Computed values

## amorphous Si$_{0.63}$C$_{0.37}$ (ρ = 2.449 g/cm³)
r2SCAN with HSE06's shift results
remark: a learned potential made the glass; this method failed a lab check: refractive index
n at 633 nm: 3.081